DFT results

rev-vdW-DF2 predicts that Ti2WMoS8 in P3m1 (+1.2% [1-100]/[11-20] shear strain) has a mean distance to the nearest neighbour of 2.417 Å, a shortest distance from S to its first shell of neighbours of 2.408 Å and a longest distance from S to its first shell of neighbours of 2.435 Å.
PBE predicts that GaTaCGe in P3m1 (+2% biaxial (0001) strain at constant perpendicular cell length) has a mean distance to the nearest neighbour of 2.237 Å, a shortest distance from Ga to its first shell of neighbours of 2.025 Å and a longest distance from Ga to its first shell of neighbours of 2.661 Å.
PBE predicts that WVO4 in P2_1/c (+1.6% biaxial (010) strain at constant perpendicular cell length) has a mean distance to the nearest neighbour of 1.977 Å, a shortest distance from W to its first shell of neighbours of 1.948 Å and a longest distance from W to its first shell of neighbours of 2.010 Å.
PBE predicts that Cu3TeS3Cl in R3m (+1.6% biaxial strain in the (0001) plane, other dimensions held) has a mean distance to the nearest neighbour of 2.348 Å, a shortest distance from S to its first shell of neighbours of 2.306 Å and a longest distance from S to its first shell of neighbours of 2.466 Å.
PBE predicts that a sheet of Bi2SeTe2 has a mean distance to the nearest neighbour of 3.078 Å, a height between the outermost atoms of 7.278 Å, a lattice constant a of 4.340 Å and a mean distance from the Bi site to its 6 nearest neighbours of 3.097 Å.
PBEsol gives Ba3Ru2O7 in I4/mmm (+2% uniaxial strain along [001], other dimensions held) a mean distance to the nearest neighbour of 2.192 Å, a shortest distance from O to its first shell of neighbours of 1.975 Å and a longest distance from O to its first shell of neighbours of 2.079 Å.
PBEsol predicts that SnAl2GeO6 in R3 (+2.4% biaxial (0001) strain at constant perpendicular cell length) has a mean distance to the nearest neighbour of 1.962 Å, a shortest distance from Sn to its first shell of neighbours of 2.338 Å and a longest distance from Sn to its first shell of neighbours of 2.338 Å.
PBE gives CaBaSn2O6 in P4/mmm (in the CaBaTi2O6 lattice) a mean distance to the nearest neighbour of 2.130 Å and a mean distance from the Sn site to its 6 nearest neighbours of 1.981 Å.
PBE+D3(BJ) predicts that ReSSe in R3m (in the WSSe lattice) has a mean distance to the nearest neighbour of 2.439 Å and a mean distance from the Re site to its 6 nearest neighbours of 2.471 Å.
PBE predicts that SiSn in P63mc (+1% biaxial strain in the (0001) plane, other dimensions held) has a mean distance to the nearest neighbour of 2.642 Å, a shortest distance from Si to its first shell of neighbours of 2.642 Å and a longest distance from Si to its first shell of neighbours of 2.646 Å.
PBEsol gives CoCrO4 in Pnma (+1.5% [001]/[100] shear strain) a mean distance to the nearest neighbour of 1.706 Å, a shortest distance from Cr to its first shell of neighbours of 1.639 Å and a longest distance from Cr to its first shell of neighbours of 1.729 Å.
r2SCAN gives Rb2CaH4 in I4/mmm (-3% biaxial (110) strain at constant perpendicular cell length) a mean distance to the nearest neighbour of 2.388 Å, a shortest distance from Rb to its first shell of neighbours of 2.779 Å and a longest distance from Rb to its first shell of neighbours of 3.174 Å.
PBEsol gives MgCu2SnTe4 in I-4 (-1.5% strain along the [001] axis, no transverse cell relaxation) a mean distance to the nearest neighbour of 2.595 Å, a shortest distance from Sn to its first shell of neighbours of 2.798 Å and a longest distance from Sn to its first shell of neighbours of 2.798 Å.
PBE predicts that ZrNb3O8 in Cm (in the ZrTi3O8 lattice) has a mean distance to the nearest neighbour of 1.922 Å.
r2SCAN gives a sheet of HfSnSe2Te2 a mean distance to the nearest neighbour of 2.739 Å, a height between the outermost atoms of 3.355 Å, a lattice constant a of 3.858 Å, a lattice constant b of 7.012 Å and a mean distance from the Sn site to its 6 nearest neighbours of 2.871 Å.
PBEsol predicts that rutile TiO2 (-3% biaxial (001) strain at constant perpendicular cell length) has a mean distance to the nearest neighbour of 1.910 Å, a shortest distance from O to its first shell of neighbours of 1.910 Å and a longest distance from O to its first shell of neighbours of 1.925 Å.
PBE predicts that Fe2Co2Au3 in I4mm (in the Fe2Co2Ni3 lattice) has a mean distance to the nearest neighbour of 2.411 Å and a mean distance from the Au site to its 12 nearest neighbours of 2.586 Å.
PBEsol gives Sr2HfTiO6 in Pmm2 (+3% shear strain between [010] and [100]) a mean distance to the nearest neighbour of 2.087 Å, a shortest distance from O to its first shell of neighbours of 1.839 Å and a longest distance from O to its first shell of neighbours of 2.065 Å.
r2SCAN predicts that MgCdZnO3 in P2_1 (+3% biaxial (001) strain at constant perpendicular cell length) has a mean distance to the nearest neighbour of 2.051 Å, a shortest distance from Mg to its first shell of neighbours of 2.007 Å and a longest distance from Mg to its first shell of neighbours of 2.029 Å.
PBEsol gives a sheet of SnSeTe (in the MoSeTe lattice) a mean distance to the nearest neighbour of 2.961 Å, a height between the outermost atoms of 5.002 Å and a mean distance from the Sn site to its 6 nearest neighbours of 3.065 Å.
PBEsol predicts that HgMgSeTe in R3m (+4.5% [11-20]/[0001] shear strain) has a mean distance to the nearest neighbour of 2.672 Å, a shortest distance from Hg to its first shell of neighbours of 2.675 Å and a longest distance from Hg to its first shell of neighbours of 2.783 Å.
PBE predicts that Sn2HfSiO8 in C2 (in the Sn2GeSiO8 lattice) has a mean distance to the nearest neighbour of 1.823 Å and a mean distance from the Hf site to its 4 nearest neighbours of 1.956 Å.
PBE gives WMo in Cmmm (-3% biaxial (100) strain at constant perpendicular cell length) a mean distance to the nearest neighbour of 2.686 Å, a shortest distance from Mo to its first shell of neighbours of 2.679 Å and a longest distance from Mo to its first shell of neighbours of 2.694 Å.
PBE gives HCdOBr in P6_3mc (in the HCdOCl lattice) a mean distance to the nearest neighbour of 1.752 Å and a mean distance from the Br site to its 6 nearest neighbours of 2.795 Å.
r2SCAN predicts that Al4HfZrC5 in R3m (-3% biaxial (0001) strain at constant perpendicular cell length) has a mean distance to the nearest neighbour of 2.040 Å, a shortest distance from C to its first shell of neighbours of 1.894 Å and a longest distance from C to its first shell of neighbours of 2.337 Å.
r2SCAN predicts that CoNi4Si10 in I4/m (+1.5% shear strain between [001] and [100]) has a mean distance to the nearest neighbour of 2.303 Å, a shortest distance from Si to its first shell of neighbours of 2.296 Å and a longest distance from Si to its first shell of neighbours of 2.333 Å.
PBEsol gives α-Ta2C in P-3m1 (+2.4% biaxial strain in the (0001) plane, other dimensions held) a mean distance to the nearest neighbour of 2.208 Å, a shortest distance from C to its first shell of neighbours of 2.208 Å and a longest distance from C to its first shell of neighbours of 2.208 Å.
PBE gives LaYS3 in P3m1 (+3.6% strain along the [0001] axis, no transverse cell relaxation) a mean distance to the nearest neighbour of 2.818 Å, a shortest distance from S to its first shell of neighbours of 2.690 Å and a longest distance from S to its first shell of neighbours of 3.788 Å.
PBE predicts that NaLaPI in P4/mmm (in the NaLaAsI lattice) has a mean distance to the nearest neighbour of 3.083 Å and a mean distance from the P site to its 6 nearest neighbours of 3.165 Å.
PBEsol gives Na2O in Pn-3m (in the Ag2O lattice) a mean distance to the nearest neighbour of 2.039 Å and a mean distance from the Na site to its 2 nearest neighbours of 2.039 Å.
LDA predicts that Rb3Cl2I in P-6m2 (in the K3Cl2I lattice) has a mean distance to the nearest neighbour of 3.131 Å and a mean distance from the Rb site to its first shell of neighbours of 3.228 Å.
PBEsol gives Cd4S3Te in P3m1 (-3.6% biaxial (0001) strain at constant perpendicular cell length) a mean distance to the nearest neighbour of 2.503 Å, a shortest distance from Cd to its first shell of neighbours of 2.452 Å and a longest distance from Cd to its first shell of neighbours of 2.736 Å.